Within DFT (PBEsol), HfTaNb2N4 in #123 is found to have a heat of formation of -1.4 eV per atom.

Al4AsSb3 in #156 was studied in PET-MAD-S 1.6 (machine-learned potential), where its heat of formation equals -0.3 eV per atom.

Within DFT (r2SCAN), MnNbGa2 in #31 (remark: not the ground state; doubtful: it includes the strain energy of another functional's geometry) is found to have a heat of formation of -0.2 eV per atom.

Ag3Cd3Sn2 in #25 was studied in PET-OMAD-S (machine-learned potential) (remark: doubtful: it relaxed to a cell whose proportions differ from the given one's by over 8%), where its heat of formation equals 0.0 eV per atom.

IrO2 in #205 was studied in SevenNet-l3i5 (machine-learned potential), where its heat of formation equals -0.7 eV per atom. Experimentally, IrO2 (P42/mnm) has a formation enthalpy of -58 kcal/mol (298 K).

A nanosheet of ZrPtSe2Te2 was studied in SCAN (remark: doubtful: it includes the strain energy of another functional's geometry), where its heat of formation equals -0.8 eV per atom.

RbDyPdO3 in #44 was studied in DFT (PBEsol), where its heat of formation equals -1.8 eV per atom.

Sc2InGaO6 in #187 was studied in SCAN (remark: doubtful: it includes the strain energy of another functional's geometry), where its heat of formation equals -2.9 eV per atom.

Within DFT (PBE), Ge2Al2O5 in P-3m1 (remark: doubtful: it includes the strain energy of another functional's geometry) is found to have a heat of formation of -1.7 eV per atom.

Within DFT (PBE), CoPd in P-6m2 is found to have a heat of formation of 0.1 eV per atom.

Within DFT (PBE), Zr3Ag3Hg2 in #25 (remark: doubtful: it includes the strain energy of another functional's geometry) is found to have a heat of formation of 0.0 eV per atom.

Within SevenNet-l3i5 (machine-learned potential), Ca2ZrSnO6 in P4/mmm is found to have a heat of formation of -2.6 eV per atom.

Within PBE+U, GdCr4Cu3O12 in #71 is found to have a heat of formation of -2.0 eV per atom.

Within DFT (PBEsol), Si3GeO8 in #5 is found to have a heat of formation of -2.5 eV per atom.

Within RPBE, KCaWNbO6 in #216 (remark: doubtful: it includes the strain energy of another functional's geometry) is found to have a heat of formation of -2.3 eV per atom.

Within PET-OMat-S+D3(BJ) (machine-learned potential), GaAl6Sb7 in #119 is found to have a heat of formation of -0.1 eV per atom.

Within DFT (PBE), PbCaSn2O6 in I-42m is found to have a heat of formation of -1.8 eV per atom.

Within vdW-DF-cx, Sn3SiC4 in #38 (Ima2 ordered phase) (remark: doubtful: it includes the strain energy of another functional's geometry) is found to have a heat of formation of 0.6 eV per atom.

Li2Mg2CO in #160 was studied in DFT (PBE), where its heat of formation equals -0.6 eV per atom.

CSi2 in #74 was studied in DFT (PBEsol), where its heat of formation equals 0.4 eV per atom.

Within DFT (PBEsol), CaCr2PAs in #107 is found to have a heat of formation of -0.5 eV per atom.

Within DFT (PBE), Sn5STe4 in #139 is found to have a heat of formation of -0.3 eV per atom.

Within DFT (PBE), Cu2InSb in Pmma is found to have a heat of formation of 0.0 eV per atom.

Within DFT (PBE), RhCu in #156 (remark: doubtful: it includes the strain energy of another functional's geometry) is found to have a heat of formation of 0.1 eV per atom.

Within AM05, TiVCd in #107 (remark: doubtful: it includes the strain energy of another functional's geometry) is found to have a heat of formation of 0.1 eV per atom.

Mg2SnSiP4 in C2 was studied in MACE-MPA-0 (machine-learned potential), where its heat of formation equals -0.4 eV per atom.

Within PET-OMAD-S (machine-learned potential), AgSrAs in #131 is found to have a heat of formation of -0.5 eV per atom.

Within DFT (r2SCAN), HfTi2NbSi8 in Amm2 (remark: doubtful: it includes the strain energy of another functional's geometry) is found to have a heat of formation of -0.5 eV per atom.

Hf3TiN4 in #221 was studied in SevenNet-l3i5 (machine-learned potential), where its heat of formation equals -1.8 eV per atom.

Within DFT (PBE), CaSnZr2O6 in P4/mmm (remark: doubtful: it includes the strain energy of another functional's geometry) is found to have a heat of formation of -2.7 eV per atom.

Ga2S2Te in #109 was studied in revPBE (remark: doubtful: it includes the strain energy of another functional's geometry), where its heat of formation equals -0.6 eV per atom.

Within MACE-MPA-0 (machine-learned potential), MoC in #194 is found to have a heat of formation of 0.0 eV per atom. In experiments on MoC (phase not stated), the formation enthalpy is -28.5 kJ/mol (298.15 K).